DFT results

[r2SCAN+rVV10] cubic ZnS (110)/rhombohedral BiAlO3 (11-20) interface: shortest distance across = 1.95 Å
[r2SCAN with HSE06 band edges] a-HfO2 with a Sc overlayer (remark: a learned potential made the glass; doubtful): hole barrier = 4.49 eV